Computed values

* N dangling bond (backed by three Ga) with added F near the interface of Al2O3 on GaN(0001), 1.3 Å into the GaN from interface 2, the N face, (000-1), of GaN against Al2O3: r2SCAN meta-GGA (remark: one site in one model; the site was built around H, so may be tight; a lower structure may be missing; not checked against measurements) binding energy (positive if bound) relative to interstitial F 5.1 Å into the GaN (Fermi level at the VBM of GaN) 2.57 eV